DFT results

[r²SCAN] trigonal Ag2CrFS2 [P-3m1, no. 164]: G = 15.0 GPa, Young's modulus = 42.6 GPa, Poisson's ratio = 0.42, volumetric mass density = 5.92 g/cm³, bulk modulus under hydrostatic loading = 83.6 GPa, universal anisotropic index = 4.9
[r²SCAN] Ce(TeO3)2 [P21/c]: Te 5p orbital occupancy per atom = 1.9, occupied Te 5p band centre relative to the VBM = -3.92 eV, O 2p orbital occupancy per atom = 4.9, occupied O 2p band centre relative to the VBM = -2.31 eV
[r²SCAN] trigonal Cl2FN3Sr6 [P-3m1, no. 164]: minimum Sr–N interatomic distance = 2.60 Å, minimum Sr–F interatomic distance = 2.77 Å, minimum Sr–Cl interatomic distance = 3.12 Å
[r²SCAN] orthorhombic AgAu2Mg [Pmmn, no. 59]: interband part of Im ε(ω) at a photon energy of 0.5 eV = 54, interband part of Im ε(ω) at a photon energy of 0.75 eV = 61, interband part of Im ε(ω) at a photon energy of 1 eV = 35, interband part of Im ε(ω) at a photon energy of 1.25 eV = 30, interband part of Im ε(ω) at a photon energy of 1.5 eV = 16, interband part of Im ε(ω) at a photon energy of 2 eV = 6.7
[r2SCAN+U+rVV10] cubic Br12Cs4Mn3Sn [Im-3m, no. 229]: net magnetic moment μ = 0.00 μB per atom
[r²SCAN] tetragonal BiGaIn14 [P4/mmm, no. 123]: optical reflectivity R at 450 nm = 87 %, optical reflectivity R at 550 nm = 88 %, optical reflectivity R at 633 nm = 87 %, optical reflectivity R at 650 nm = 87 %
[r²SCAN] Mo2CoIr [Pmm2]: principal component of the electric field gradient at the cobalt site = 3.17 ×10²¹ V/m², electric field gradient asymmetry η at the cobalt nucleus = 0.04, size of the Co NMR quadrupolar coupling CQ = 32.2 MHz, maximum cobalt nuclear quadrupole resonance (NQR) frequency = 6.89 MHz
[r²SCAN] orthorhombic F6Na3NbO [P2_12_12_1, no. 19]: mh* along a = 12 m_e
[r²SCAN] tetragonal CoGe2NiSr [I-4m2, no. 119]: B0 = 71 GPa
[r2SCAN+U] trigonal BiF6MnTl [P-31c, no. 163]: valence band edge splitting ΔEv between spin channels = 1.01 eV, spin splitting between the conduction band edges = 0.04 eV
[r²SCAN] monoclinic AgLaMg11 [C2/m, no. 12]: spectral width of the hyperbolic regime = 0.00 eV, mean interband ε″ (800–2500 nm) = 58
[r2SCAN+U] tetragonal Cl2Fe2O4Sr3 [I4/mmm, no. 139]: ratio of bulk modulus to shear modulus = 1.71, vl = 5.38 km/s, transverse sound velocity = 3.08 km/s, mean sound speed = 3.42 km/s, Debye temperature θD = 399 K, minimal lattice thermal conductivity (k_min) = 0.98 W/(m·K)
[r2SCAN+U+rVV10] monoclinic F3MoO [Cm, no. 8]: effective mass of holes in the [101] direction = 3.0 m_e
[r2SCAN+rVV10] trigonal Au3CsSe2 [P-3m1, no. 164]: electron effective mass = 0.35 m_e
[r2SCAN+U] monoclinic AlMnO5P [P2_1/c, no. 14]: max. atomic-sphere spin moment ms = 4.23 μB, mean spin splitting ⟨ΔEs⟩ of the filled bands (topmost 1 eV) = 0.002 eV, average spin splitting in the lowest 1 eV of unoccupied states = 0.003 eV, energy of the lowest competing magnetic order relative to the lowest altermagnetic order = 0.0 meV per magnetic atom
[r2SCAN+U+rVV10] CsTl2MnCl5 [I4/mcm]: principal component of the electric field gradient at the manganese site = -1.87 ×10²¹ V/m², electric field gradient asymmetry η at the manganese nucleus = 0.00, size of the Mn NMR quadrupolar coupling CQ = 14.9 MHz, maximum manganese nuclear quadrupole resonance (NQR) frequency = 4.48 MHz
[r²SCAN] Fe2NiAl4 [I4/mmm]: Fe 3d orbital occupancy per atom = 7.0, iron 3d band centre (filled states only, Fermi level at zero) = -1.78 eV, Ni 3d orbital occupancy per atom = 9.0, nickel 3d band centre (filled states only, Fermi level at zero) = -1.94 eV, Al 3p orbital occupancy per atom = 2.3, aluminum 3p band centre (filled states only, Fermi level at zero) = -3.53 eV
[r²SCAN] orthorhombic AuPdScY [Amm2, no. 38]: elastic modulus c11 = 140 GPa, elastic modulus c12 = 72.1 GPa, elastic modulus c13 = 96.9 GPa, elastic modulus c22 = 105 GPa, elastic modulus c23 = 79.4 GPa, elastic modulus c33 = 147 GPa
[r²SCAN] monoclinic AgPd3Te [P2_1/m, no. 11]: optical reflectivity R at 450 nm = 48 %, optical reflectivity R at 550 nm = 55 %, optical reflectivity R at 633 nm = 58 %, optical reflectivity R at 650 nm = 58 %
[r²SCAN] rhombohedral InNaO12P3Ta [R3c, no. 161]: principal component of the electric field gradient at the phosphorus site = -3.75 ×10²¹ V/m², electric field gradient asymmetry η at the phosphorus nucleus = 0.63
[r²SCAN] tetragonal BiF4Na [P4/mmm, no. 123]: minimum Bi–F interatomic distance = 2.37 Å, minimum Na–F interatomic distance = 2.43 Å
[r²SCAN] orthorhombic NSnZr3 [Cmcm, no. 63]: DOS at EF with SOC = 0.39 per eV per atom
[r2SCAN+U shifted to the HSE06 gap] LaFeTeO6 [P-31c]: ordinary index no at 589 nm (E ⊥ c) = 2.00, refractive index at 589 nm for light polarized along c = 1.94
[r2SCAN+U+rVV10] trigonal Br6CuRb2V [P-3m1, no. 164]: size of the Cu NMR quadrupolar coupling CQ = 30.1 MHz, maximum copper nuclear quadrupole resonance (NQR) frequency = 15.0 MHz, principal component of the electric field gradient at the vanadium site = 6.32 ×10²¹ V/m², electric field gradient asymmetry η at the vanadium nucleus = 0.00, size of the V NMR quadrupolar coupling CQ = 7.95 MHz, maximum vanadium nuclear quadrupole resonance (NQR) frequency = 1.70 MHz
[r²SCAN] monoclinic C2HgLa2 [C2/c, no. 15]: E_form = -0.45 eV/atom
[r²SCAN] monoclinic As2Cu3KO10 [C2/m, no. 12]: valence band edge splitting ΔEv between spin channels = 0.17 eV, spin splitting between the conduction band edges = 0.11 eV
[r²SCAN] CsCl-type CdEu (remark: metallic, and in good metals electrons carry most of the heat): electronic contribution to the thermal conductivity (WF law, PBEsol, 300 K) = 37 W/(m·K), ratio of bulk modulus to shear modulus = 1.61, vl = 2.91 km/s, transverse sound velocity = 1.70 km/s, mean sound speed = 1.88 km/s, Debye temperature θD = 181 K, minimal lattice thermal conductivity (k_min) = 0.37 W/(m·K)
[r2SCAN+rVV10] monoclinic Rb3ScSe6U2 [C2/m, no. 12]: average volume per atom = 30.4 A^3/atom
[r²SCAN] Ba9In4N [I4/m]: average QTAIM atomic volume of Ba = 35.8 Å³, average QTAIM atomic volume of In = 62.5 Å³, average QTAIM atomic volume of N = 20.1 Å³
[r²SCAN] tetragonal CsF5Tl2Zn [I4/mcm, no. 140]: calculated spin-orbit-corrected direct band-gap energy = 3.37 eV
[r2SCAN+rVV10] BaPdZrTe3 [P21/m]: worst-axis ρ0λ = 367 ×10⁻¹⁶ Ω m²
[r2SCAN+U] monoclinic Cs2F6Li2Ni [C2/m, no. 12]: size of the Li NMR quadrupolar coupling CQ = 0.101 MHz, maximum lithium nuclear quadrupole resonance (NQR) frequency = 0.054 MHz, principal component of the electric field gradient at the nickel site = 8.24 ×10²¹ V/m², electric field gradient asymmetry η at the nickel nucleus = 0.02, size of the Ni NMR quadrupolar coupling CQ = 32.3 MHz, maximum nickel nuclear quadrupole resonance (NQR) frequency = 16.1 MHz